Within PET-OMAD-S (machine-learned potential), VMo3C2 [Pc, monoclinic] (-2% biaxial strain in the (001) plane) is found to have an energy relative to the unstrained cell of 14.82 meV/atom and a mean in-plane stress, positive in tension of -10.29 GPa.
pyrochlore Pb2Nb2O7 (-2.4% biaxial strain in the (001) plane, other dimensions held) was studied in PET-OMAD-S (machine-learned potential), where its energy relative to the unstrained cell equals 17.44 meV/atom and its mean in-plane stress, positive in tension equals -8.805 GPa.
Mg3ZnO4 [Pmmm, orthorhombic] (+2.25% shear strain between [001] and [100]) was studied in MACE-MPA-0 (machine-learned potential), where its energy relative to the unstrained cell equals 1.051 meV/atom and its shear stress equals 1.531 GPa.
Within MACE-MPA-0 (machine-learned potential), Ge2Si [I-4m2] (+2% biaxial strain in the (001) plane) is found to have an energy relative to the unstrained cell of 6.399 meV/atom and a mean in-plane stress, positive in tension of 2.257 GPa.
Within MACE-MPA-0 (machine-learned potential), HfWO4 [P21/c, monoclinic] (-0.5% uniaxial strain along [010]) is found to have an energy relative to the unstrained cell of 0.079 meV/atom and a uniaxial stress, positive in tension of -0.436 GPa.
K2Hf2O5 [Pnna] (-2.25% biaxial strain in the (001) plane) was studied in PET-MAD-S 1.6 (machine-learned potential), where its energy relative to the unstrained cell equals 10.73 meV/atom and its mean in-plane stress, positive in tension equals -5.143 GPa.
C (carbon) [R-3m, rhombohedral] (-0.8% biaxial strain in the (0001) plane) was studied in rev-vdW-DF2, where its energy relative to the unstrained cell equals 4.557 meV/atom and its mean in-plane stress, positive in tension equals -10.08 GPa.
Within GFN1-xTB (tight binding), CaF2-type nickel disilicide (+3% biaxial strain in the (111) plane, other dimensions held) is found to have an energy relative to the unstrained cell of 16.56 meV/atom and a mean in-plane stress, positive in tension of 5.311 GPa.